Computed values

Q: What does r2SCAN+rVV10 give for the etch step (*Ge)GeH2Cl → *GeCl + GeH2(g) (GeH2 leaving) on slab of Ge(111) whose top-layer atoms are each capped with one H (1.25 nm² cell) (remark: the saddle covers only part of the step)?
A: The Ge-Cl distance at the transition state (a bond that the reaction forms) is 2.40 Å, the scissile Ge–Cl bond length in the transition structure is 2.45 Å and the scissile Ge–Ge bond length in the transition-state geometry is 2.90 Å.